First-principles data

r2SCAN+SOC gives the (101) surface of Ti5PdSb2 (I4/mcm) (11.5 Å film) (remark: doubtful: it includes the strain energy of another functional's geometry) a γ$_{surf}$ of 1.59 J/m². HSE06 hybrid DFT gives Ba$_2$Lu$_2$O$_5$ (P4/mmm, tetragonal) a lattice constant a of 4.311 Å and a length of lattice vector c of 8.357 Å. r2SCAN+rVV10 predicts that the (110) facet of TaWCr$_2$ (Fm$\bar{3}$m, cubic) (film 4.3 angstroms in thickness) has a work function Φ of 4.61 eV. DFT (PBEsol) predicts that substitutional Mn on the Co site (MnCo) in Sc$_3$Co$_2$Ga (P4/mmm, tetragonal) (1/8 substitution) has a lattice constant a of 3.134 Å, a length of lattice vector c of 9.658 Å, an average nearest-neighbor distance at the 8-coordinate dopant site of 2.677 Å and a lattice volume change on a per-atom basis of 0.100 %. HISS predicts that the (10-10) surface of La3NiSn (P63/mmc) (6.4 Å film) has a calculated energy gap of 0.00 eV. vdW-DF3-opt1 gives the (110) facet of Mg$_3$Pd$_2$In (P4/mmm, tetragonal) (film 6.6 angstroms in thickness) a work function Φ of 4.13 eV. r2SCAN meta-GGA gives Ir4CuAl5 (P4/mmm) a lattice constant a of 2.968 Å and a length of lattice vector c of 15.11 Å. DFT (PBEsol) gives substitutional Ru on the Ni site (RuNi) in δ-Al$_3$Ni$_2$ (1/12 substitution) a substitution energy E$_{sub}$ of 0.64 eV. HSE06 hybrid DFT predicts that Cd substituting for Zn (site 7 of 7) in Zn7S4Te3 (R3m) (1 in 21) has a calculated max. energy gap near E$_F$ of 0.986 eV and a calculated HOMO-LUMO energy gap ΔE$_{HL}$ of 0.986 eV. HLE16 predicts that the (10-10) surface of Rb2PuCl6 (P-3m1) (12.5 Å film) has an IP of 7.64 eV. HSE06 hybrid DFT predicts that the neutral Zn vacancy (VZn) (site 3 of 3) in Sr$_4$AuZn$_3$ (Pmm2, orthorhombic) (supercell size: 32 atoms, reference: pure elements) (remark: doubtful: it includes the strain energy of another functional's geometry) has a defect formation energy of 0.58 eV. r2SCAN meta-GGA gives substitutional As on the P site (AsP) (site 1 of 2) in Al$_3$P$_2$Sb (P3m1, trigonal) (1/18 substitution) a lattice constant a of 4.037 Å, a length of lattice vector c of 9.940 Å, an average nearest-neighbor distance at the 4-coordinate dopant site of 2.482 Å and a lattice volume change on a per-atom basis of 0.390 %. DFT (PBEsol) gives a neutral Ca-on-Ti antisite in CaTiO3 (R-3) (40-atom cell, from the pure elements) a defect formation energy of 6.53 eV. v2-sregTM predicts that the (110) facet of HfRhPdSn (F$\bar{4}$3m, cubic) (film 4.6 angstroms in thickness) has a work function Φ of 4.16 eV. WC predicts that a neutral Ti vacancy in Ag2CuTiS4 (I-42m) (40-atom cell, from the pure elements) (remark: doubtful: it includes the strain energy of another functional's geometry) has a defect formation energy of 6.54 eV. HISS predicts that a slab cut parallel to the (101) plane of VMo$_4$Si$_3$ (~11 Å thick, indexed on the ordered crystal's axes, outermost Mo replaced by W) has a calculated energy gap of 0.00 eV.